Simulation summary

Calculations on Cs3Au3Bi2 (R-3m) (temperature: 300, doping: 20) with r2SCAN's bands with HSE06's correction to the gap (with spin-orbit coupling) yield a theoretical band gap (+) or band overlap (−) with spin–orbit coupling of 1.46 eV.

With r2SCAN's bands with HSE06's correction to the gap (with spin-orbit coupling), we obtain for Ta4Pt5Ge5 (I-4) (temperature: 900, doping: 20) a theoretical band gap (+) or band overlap (−) with spin–orbit coupling of 1.60 eV.

Calculations on Cs2ZnSn (Cmcm) (temperature: 300, doping: 20) with r2SCAN's bands with HSE06's correction to the gap (with spin-orbit coupling) yield a theoretical band gap (+) or band overlap (−) with spin–orbit coupling of 1.06 eV.

Calculations on Bi2Po2Te (R-3m) (temperature: 300, doping: 20) with r2SCAN meta-GGA yield a theoretical band gap (+) or band overlap (−) with spin–orbit coupling of -0.08 eV.